DFT results

Task: estimate the HSE result for a slab model of the (10-11) surface of In2 Ti3 (~8 Å slab cut parallel to the {411} planes of the cubic parent structure) (remark: doubtful).
Answer: work function 4.11 eV

Task: estimate the HSE result for the (11-20) surface of rhombohedral Co2 Fe1 Ni1 [No. 160] (4.9 Å slab) (remark: doubtful: the run may have ended in a false, metastable or unconverged electronic or spin state).
Answer: work function 4.21 eV

Task: estimate the r2SCAN+SOC result for the (001) surface of orthorhombic Nb1 Ru6 Ti5 [No. 71] (6.5 Å slab).
Answer: work function 4.60 eV

Q: What does HSE give for a (10-11) film of VB2 (about 8 Å thick)?
A: The work function is 4.47 eV.

Q: What does r²SCAN give for the (110) surface of cubic Cu1 Ga1 Zr1 [No. 216] (6.3 Å slab)?
A: The work function is 4.08 eV.

Q: What does GGA-PBEsol give for the (100) surface of tetragonal Co1 Ni2 Pt1 [No. 139] (3.6 Å slab)?
A: The work function is 5.20 eV.

Q: What does BEEF-vdW give for the (101) surface of tetragonal Ni2 Pt1 Sc3 [No. 123] (12.0 Å slab)?
A: The work function is 3.67 eV.

Task: estimate the HSE result for a slab model of the (101) surface of Ir2 Pt1 Ti3 (approximately 11 Å in thickness, {301}-oriented with respect to the parent tetragonal axes).
Answer: work function 4.04 eV

Q: What does MS-PBEl give for an isolated sheet of rhombohedral B1 Nb1 Se1 [No. 166] (1 monolayer) (remark: doubtful)?
A: The work function is 4.86 eV.

Q: What does HSE give for the (10-10) surface of hexagonal C1 Nb2 Ti1 [No. 194] (5.3 Å slab) (remark: doubtful)?
A: The work function is 3.60 eV.

Task: estimate the HISS+SOC result for the (001) surface of orthorhombic Hf2 N1 [No. 58] (8.0 Å slab).
Answer: work function 3.21 eV

Task: estimate the WC result for the (100) surface of tetragonal Ag1 Ta8 [No. 139] (9.6 Å slab).
Answer: work function 3.39 eV

Task: estimate the GGA-PBEsol result for the (100) surface of tetragonal Bi1 C1 Y3 [No. 127] (3.4 Å slab).
Answer: work function 2.75 eV

Task: estimate the BEEF-vdW result for the (100) surface of monoclinic Ag7 In3 [No. 12] (7.3 Å slab).
Answer: work function 4.43 eV

Q: What does r2SCAN+D3(BJ) give for the (100) surface of tetragonal In2 Pd1 [No. 140] (6.5 Å slab)?
A: The work function is 4.15 eV.

Q: What does HSE give for the (010) surface of monoclinic Ag3 Ni2 O6 Pt1 [No. 12] (13.5 Å slab)?
A: The work function is 5.90 eV.

Q: What does HSE give for the (110) surface of tetragonal ordered Hf0.5Zr2.5Ru2 [No. 123] (6.9 Å slab)?
A: The work function is 4.19 eV.

Task: estimate the r²SCAN result for the (101) surface of tetragonal Co4 Cu1 Sc5 [No. 123] (12.0 Å slab).
Answer: work function 3.50 eV

Task: estimate the GGA-PBEsol result for the (110) surface of cubic Ir1 Mg1 Ni1 Sc1 [No. 216] (11.0 Å slab).
Answer: work function 4.00 eV

Task: estimate the r²SCAN result for a slab model of the (110) surface of Al2 Co1 Ir1 (≈10 Å thick, Al → Cu substitution at the outermost Al sites) (remark: doubtful).
Answer: work function 4.89 eV

Task: estimate the GGA-PBEsol result for the (110) surface of cubic Ga1 Pd1 Y2 [No. 225] (12.4 Å slab).
Answer: work function 3.49 eV

Task: estimate the N12 result for the (100) surface of tetragonal Ni1 Pt2 [No. 139] (6.8 Å slab).
Answer: work function 4.63 eV

Q: What does r2SCAN+SOC give for the (10-10) surface of rhombohedral Al2 Mo3 Ti3 [No. 155] (6.1 Å slab)?
A: The work function is 3.97 eV.

Q: What does vdW-DF-cx give for the (010) surface of Y3Zn2Al3 [Cmcm] (10.5 Å film)?
A: The work function is 2.78 eV.

Task: estimate the r2SCAN+rVV10 result for the (110) surface of tetragonal Fe3 Ru1 Ti4 [No. 123] (10.4 Å slab).
Answer: work function 4.66 eV

Task: estimate the rev-vdW-DF2 result for the (001) surface of monoclinic Ag1 Sr2 [No. 12] (15.0 Å slab).
Answer: work function 2.40 eV

Q: What does HSE give for the (110) surface of SrLa5In4 [P4/mmm] (8.3 Å film)?
A: The work function is 3.07 eV.

Task: estimate the r²SCAN result for the (11-20) surface of rhombohedral Al4 Co1 Cu2 [No. 166] (5.5 Å slab).
Answer: work function 4.26 eV

Task: estimate the TASK result for the (10-10) surface of delafossite AgAlO2 [No. 166] (6.7 Å slab).
Answer: work function 5.23 eV

Q: What does vdW-DF3-opt1 give for the (001) surface of cubic Zr2C (7.0 Å slab)?
A: The work function is 3.76 eV.

Q: What does HSE give for the (10-10) surface of hexagonal Ga3 Hf3 Ni1 Rh2 [No. 189] (18.4 Å slab)?
A: The work function is 4.02 eV.

Q: What does HSE give for the (11-20) surface of Ni3Cu [R-3m] (3.7 Å film) (remark: doubtful)?
A: The work function is 4.20 eV.